We ran Stillinger-Weber (force field) on Zn3S2Te [I-4m2, no. 119] and found that its lowest zone-centre optic mode frequency (negative when imaginary) is 90.06 cm-1.
When ScGaIn2As4 [P3m1, no. 156] is calculated with GGA-PBEsol, the formation energy is -0.34 eV per atom.
When NbTaLi2O6 [C2, no. 5] (+2% axial strain in the [010] direction) is calculated with MACE-MPA-0+D3(BJ) (machine-learned potential), the ΔE vs. the undeformed cell is 2.555 meV atom⁻¹ and the applied uniaxial stress (σ > 0 for tension) is 3.381 GPa.
When B1 ZnO (under biaxial strain of -0.5% in the (001) plane) is calculated with GGA-PBEsol, the lowest zone-centre optic mode frequency (negative when imaginary) is 212.5 cm-1.
We ran GGA-PBEsol on CaCu5-type Co5Y (-2.25% axial strain in the [0001] direction) (remark: doubtful) and found that its ΔE vs. the undeformed cell is 4.840 meV atom⁻¹.
When ordered Mg0.75Zn0.25O [Cmmm, no. 65] is calculated with HSE06+D3(BJ)-ATM, the computed energy band gap is 5.25 eV.
We ran GGA-PBEsol on MoTaB4 [P-6m2, no. 187] and found that its atomic volume is 9.3 Å3/atom.
We ran GGA-PBE on HfTi2O5 [Cm, no. 8] (under biaxial strain of -2.4% in the (001) plane) (remark: doubtful: it includes the strain energy of another functional's geometry) and found that its ΔE vs. the undeformed cell is 30.47 meV atom⁻¹.